- CsAuHgTe2 [Cmme]: MACE-MPA-0 (machine-learned potential) (remark: without LO-TO splitting) highest optical phonon frequency at Γ 186 cm⁻¹
- tetragonal Zn3S2Te [No. 119], -1% [001] uniaxial strain: r²SCAN mean strain normal to the load axis 0.359 %
- tetragonal CoZr2As4 [No. 115]: r²SCAN min. optical phonon freq. at Γ (imag. as negative) 89.01 cm⁻¹
- tetragonal GeSi3 [No. 115], +0.8% [100] uniaxial strain: r2SCAN-L strain energy 0.753 meV/atom, applied uniaxial stress (σ > 0 for tension) 1.302 GPa
- cubic Re4TiSc [No. 216]: GGA-PBEsol formation energy from the elements -0.21 eV per atom
- hexagonal Nb2Hf [No. 187]: PBEsol+DMFT calculated band gap 0.00 eV
- BiSbV2O8 [P2]: HSE calculated smallest direct gap 3.608 eV
- cubic barium iron tantalate (Ba2FeTaO6) [No. 225], in the unit cell of Ba2AlTaO6: r²SCAN magnetic moment 0.50 Bohr magnetons per atom
- tetragonal AlAuMg4 [No. 97]: PET-OMAD-S (machine-learned potential) (remark: without LO-TO splitting) highest optical phonon frequency at Γ 329 cm⁻¹
- rhombohedral NiCoIn2Sb2 [No. 160], +0.5% equibiaxial strain in (10-10): PET-OMat-S (machine-learned potential) (remark: without LO-TO splitting) highest optical phonon frequency at Γ 184 cm⁻¹
- monoclinic Ag2CuC3N3S3 [No. 8], +1.2% equibiaxial strain in (001): LDA calculated smallest direct gap 2.100 eV
- Ag2Ru5 [I4/mmm]: N12 mean atomic volume 14.5 A^3/atom
- tetragonal UNI [No. 129]: HSE06+D3(BJ) magnetic moment 0.67 Bohr magnetons per atom
- tetragonal SnZnCa [No. 129]: vdW-DF-cx near-Fermi-level density of states (DOS, window half-width ≈ 0.2 eV) 0.217 states/eV per atom
- tetragonal tricopper silicide (Cu3Si) [No. 123]: r²SCAN ρ(300 K) 5.6 μΩ-cm; vs experiment: Cu3Si (phase not stated): resistivity = 53 μΩ cm (film, 293 K)
- orthorhombic GeB [No. 45]: r²SCAN calculated band gap 0.00 eV
- monoclinic GeHfN2O [No. 8]: HSE calculated band gap 3.61 eV
- Hf2Sn [I4/mmm]: r²SCAN formation energy from the elements -0.33 eV per atom
- trigonal CdScCsI6 [No. 149]: GW (G0W0 from r2SCAN) calculated smallest direct gap 4.380 eV
- orthorhombic Sn2GeSi [No. 42], -0.5% equibiaxial strain in (100): GGA-PBEsol mean atomic volume 29.1 A^3/atom
- monoclinic ZnHgCdTe3 [No. 8]: r²SCAN calculated band gap 0.68 eV
- tetragonal CoRu2Ta [No. 123]: TM formation energy from the elements -0.18 eV per atom
- InPS3Se [P1]: r²SCAN formation energy from the elements -0.48 eV per atom
- trigonal SnSi4C5 [No. 156]: GGA-PBEsol birefringence n_∥ − n_⊥ relative to the optic axis 0.086